1. MgAg5 in Amm2: PBEsol volume per atom 16.9 Å³/atom
2. monoclinic AgCl3K in C2/c: PBEsol formation enthalpy -1.05 eV atom⁻¹
3. monoclinic AlAs2Ga7Sb6 in Pm, neutral Sb vacancy (site 5 of 6), 32-atom cell: LDA calculated highest occupied to lowest unoccupied eigenvalue gap 0.000 eV
4. B2 ruthenium monosilicide, Zn substitutional on Ru, 1 in 16: BEEF-vdW average DOS within approximately ±0.4 eV of the Fermi level 0.229 states/eV per atom
5. monoclinic Pt4Si4Ti3Zr in Pm, neutral Pt vacancy (site 3 of 4), 24-atom cell: optB88-vdW average DOS within approximately ±0.4 eV of the Fermi level 0.500 states/eV per atom
6. MgIn8, (001) film, about 10 Å thick, with Cd for the outermost In: r2SCAN calculated electronic band gap 0.00 eV
7. Ta2RuNiSn2 in I-42d, (110) surface, 8.6 Å film: LAK (remark: doubtful: it includes the strain energy of another functional's geometry) surface energy 1.88 J m-2
8. Ba6Pt2PdAu in R3: optPBE-vdW average DOS within approximately ±0.4 eV of the Fermi level 0.622 states/eV per atom